Computed values

HSE06 predicts that Na2MgGeS4 (I-4) has a computed band gap Eg of 3.99 eV.
r2SCANh predicts that alpha-NaFeO2 (R-3m, rhombohedral) has a computed band gap Eg of 2.23 eV.
PBE gives PbIBr (R-3) a computed band gap Eg of 2.65 eV.
DD-r2SCANH gives Be(BF4)2 (P-4) a computed band gap Eg of 15.81 eV.
HSE06 predicts that monoclinic Ba(BF4)2 (C2/m, monoclinic) has a computed band gap Eg of 10.63 eV.
r2SCAN gives Ni2ZnSi (P21/m) a computed band gap Eg of 0.00 eV.
HSE06 predicts that AgSbSBr2 (Cmcm) has a computed band gap Eg of 1.17 eV.
r2SCAN gives hexagonal Y4MgP3 (P63/mmc, hexagonal) a computed band gap Eg of 0.00 eV.